DFT results

Formula	Symmetry	Functional	Result
CsNaHgS2	Cmme	r2SCAN with spin–orbit coupling	spin splitting of the valence band 0.00 meV; linear spin-splitting coefficient for holes 0.00 eV Å; spin splitting Δ$_{CB}$ 0.00 meV; SOC-induced spin-splitting parameter α (conduction band) 0.00 eV Å
trigonal MoP$_{2}$O$_{8}$	P$\bar{3}$m1	r2SCAN with spin–orbit coupling	spin splitting of the valence band 0.00 meV; linear spin-splitting coefficient for holes 0.00 eV Å; spin splitting Δ$_{CB}$ 0.00 meV; SOC-induced spin-splitting parameter α (conduction band) 0.00 eV Å
orthorhombic Cd$_{3}$Sr$_{4}$Li$_{2}$P$_{6}$	Cmcm	r2SCAN with spin–orbit coupling	spin splitting of the valence band 0.00 meV; linear spin-splitting coefficient for holes 0.00 eV Å; spin splitting Δ$_{CB}$ 0.00 meV; SOC-induced spin-splitting parameter α (conduction band) 0.00 eV Å
monoclinic Ca$_{4}$AsI$_{5}$	C2/m	r2SCAN with spin–orbit coupling	spin splitting of the valence band 0.00 meV; linear spin-splitting coefficient for holes 0.00 eV Å; spin splitting Δ$_{CB}$ 0.00 meV; SOC-induced spin-splitting parameter α (conduction band) 0.00 eV Å
BiIn2AlSe6	C2/c	r2SCAN with spin–orbit coupling	spin splitting of the valence band 0.00 meV; linear spin-splitting coefficient for holes 0.00 eV Å; spin splitting Δ$_{CB}$ 0.00 meV; SOC-induced spin-splitting parameter α (conduction band) 0.00 eV Å
monoclinic PbTlLiCl$_{4}$	P2$_{1}$/m	r2SCAN with spin–orbit coupling	spin splitting of the valence band 0.00 meV; linear spin-splitting coefficient for holes 0.00 eV Å; spin splitting Δ$_{CB}$ 0.00 meV; SOC-induced spin-splitting parameter α (conduction band) 0.00 eV Å
trigonal Bi$_{2}$Sn$_{2}$KCs	P3m1	r2SCAN with spin–orbit coupling	spin splitting of the valence band 150 meV; spin splitting Δ$_{CB}$ 14 meV; SOC-induced spin-splitting parameter α (conduction band) 0.18 eV Å
Ag2CdSnS4	Pmn21	r2SCAN with spin–orbit coupling	spin splitting of the valence band 0.00 meV; linear spin-splitting coefficient for holes 0.06 eV Å; spin splitting Δ$_{CB}$ 0.00 meV; SOC-induced spin-splitting parameter α (conduction band) 0.08 eV Å
tetragonal K$_{2}$SBr$_{2}$Cl$_{4}$	I4/m	r2SCAN with spin–orbit coupling	spin splitting of the valence band 0.00 meV; linear spin-splitting coefficient for holes 0.00 eV Å; spin splitting Δ$_{CB}$ 0.00 meV; SOC-induced spin-splitting parameter α (conduction band) 0.00 eV Å
monoclinic VAgCaO$_{4}$	P2$_{1}$/m	r2SCAN with spin–orbit coupling	spin splitting of the valence band 0.00 meV; linear spin-splitting coefficient for holes 0.00 eV Å; spin splitting Δ$_{CB}$ 0.00 meV; SOC-induced spin-splitting parameter α (conduction band) 0.00 eV Å
triclinic AgRb$_{3}$O$_{3}$	P$\bar{1}$	r2SCAN with spin–orbit coupling	spin splitting of the valence band 0.00 meV; linear spin-splitting coefficient for holes 0.00 eV Å; spin splitting Δ$_{CB}$ 0.00 meV; SOC-induced spin-splitting parameter α (conduction band) 0.00 eV Å
CsSrCdBr5	C2/c	r2SCAN with spin–orbit coupling	spin splitting of the valence band 0.00 meV; linear spin-splitting coefficient for holes 0.00 eV Å; spin splitting Δ$_{CB}$ 0.00 meV; SOC-induced spin-splitting parameter α (conduction band) 0.00 eV Å
orthorhombic Ag$_{3}$N$_{5}$O$_{6}$	Cmc2$_{1}$	r2SCAN with spin–orbit coupling	spin splitting of the valence band 4 meV; linear spin-splitting coefficient for holes 0.05 eV Å; spin splitting Δ$_{CB}$ 1 meV
monoclinic IrRh$_{2}$K$_{3}$O$_{6}$	C2/m	r2SCAN with spin–orbit coupling	spin splitting of the valence band 0.00 meV; linear spin-splitting coefficient for holes 0.00 eV Å; spin splitting Δ$_{CB}$ 0.00 meV; SOC-induced spin-splitting parameter α (conduction band) 0.00 eV Å
orthorhombic InCaP	Pnma	r2SCAN with spin–orbit coupling	spin splitting of the valence band 0.00 meV; linear spin-splitting coefficient for holes 0.00 eV Å; spin splitting Δ$_{CB}$ 0.00 meV; SOC-induced spin-splitting parameter α (conduction band) 0.00 eV Å
PbPtO4	C2/m	r2SCAN with spin–orbit coupling	spin splitting of the valence band 0.00 meV; linear spin-splitting coefficient for holes 0.00 eV Å; spin splitting Δ$_{CB}$ 0.00 meV; SOC-induced spin-splitting parameter α (conduction band) 0.00 eV Å
Ag2ZnF4	Pbam	r2SCAN with spin–orbit coupling	spin splitting of the valence band 0.00 meV; linear spin-splitting coefficient for holes 0.00 eV Å; spin splitting Δ$_{CB}$ 0.00 meV; SOC-induced spin-splitting parameter α (conduction band) 0.00 eV Å
rhombohedral C$_{18}$H$_{48}$Ge$_{5}$	R3	r2SCAN with spin–orbit coupling	spin splitting of the valence band 32 meV; spin splitting Δ$_{CB}$ 0.00 meV
orthorhombic SnSr$_{3}$At$_{2}$	Immm	r2SCAN with spin–orbit coupling	spin splitting of the valence band 0.00 meV; linear spin-splitting coefficient for holes 0.00 eV Å; spin splitting Δ$_{CB}$ 0.00 meV; SOC-induced spin-splitting parameter α (conduction band) 0.00 eV Å
Zn(OH)2	P212121	r2SCAN with spin–orbit coupling	spin splitting of the valence band 0.00 meV; spin splitting Δ$_{CB}$ 0.00 meV
orthorhombic YPTe	Pnma	r2SCAN with spin–orbit coupling	spin splitting of the valence band 0.00 meV; linear spin-splitting coefficient for holes 0.00 eV Å; spin splitting Δ$_{CB}$ 0.00 meV; SOC-induced spin-splitting parameter α (conduction band) 0.00 eV Å
monoclinic Rb$_{4}$As$_{2}$Se$_{5}$	Cm	r2SCAN with spin–orbit coupling	spin splitting of the valence band 35 meV; spin splitting Δ$_{CB}$ 51 meV
BC9N2Br2Cl5F2	P-1	r2SCAN with spin–orbit coupling	spin splitting of the valence band 0.00 meV; linear spin-splitting coefficient for holes 0.00 eV Å; spin splitting Δ$_{CB}$ 0.00 meV; SOC-induced spin-splitting parameter α (conduction band) 0.00 eV Å
rhombohedral Ge$_{3}$Ir$_{2}$Te$_{3}$	R$\bar{3}$	r2SCAN with spin–orbit coupling	spin splitting of the valence band 0.00 meV; linear spin-splitting coefficient for holes 0.00 eV Å; spin splitting Δ$_{CB}$ 0.00 meV; SOC-induced spin-splitting parameter α (conduction band) 0.00 eV Å
LiHgPO4	I-4	r2SCAN with spin–orbit coupling	spin splitting of the valence band 35 meV; linear spin-splitting coefficient for holes 0.13 eV Å; spin splitting Δ$_{CB}$ 0.00 meV
RbBe2(BO3)F2	R32	r2SCAN with spin–orbit coupling	spin splitting of the valence band 13 meV; linear spin-splitting coefficient for holes 0.06 eV Å; spin splitting Δ$_{CB}$ 0.00 meV
monoclinic PbLiFrO$_{3}$	P2$_{1}$/m	r2SCAN with spin–orbit coupling	spin splitting of the valence band 0.00 meV; linear spin-splitting coefficient for holes 0.00 eV Å; spin splitting Δ$_{CB}$ 0.00 meV; SOC-induced spin-splitting parameter α (conduction band) 0.00 eV Å
monoclinic V$_{4}$Nb$_{3}$TaO$_{20}$	Pm	r2SCAN with spin–orbit coupling	spin splitting of the valence band 0.00 meV; spin splitting Δ$_{CB}$ 0.00 meV
tetragonal AgLiCs$_{2}$F$_{4}$	I$\bar{4}$	r2SCAN with spin–orbit coupling	spin splitting of the valence band 8 meV; spin splitting Δ$_{CB}$ 0.00 meV
monoclinic NbBi$_{2}$AgO$_{6}$	P2$_{1}$/c	r2SCAN with spin–orbit coupling	spin splitting of the valence band 0.00 meV; linear spin-splitting coefficient for holes 0.00 eV Å; spin splitting Δ$_{CB}$ 0.00 meV; SOC-induced spin-splitting parameter α (conduction band) 0.00 eV Å
monoclinic InRb$_{2}$P$_{2}$S$_{7}$	C2/m	r2SCAN with spin–orbit coupling	spin splitting of the valence band 0.00 meV; linear spin-splitting coefficient for holes 0.00 eV Å; spin splitting Δ$_{CB}$ 0.00 meV; SOC-induced spin-splitting parameter α (conduction band) 0.00 eV Å
rhombohedral CdTlSF	R$\bar{3}$m	r2SCAN with spin–orbit coupling	spin splitting of the valence band 0.00 meV; linear spin-splitting coefficient for holes 0.00 eV Å; spin splitting Δ$_{CB}$ 0.00 meV; SOC-induced spin-splitting parameter α (conduction band) 0.00 eV Å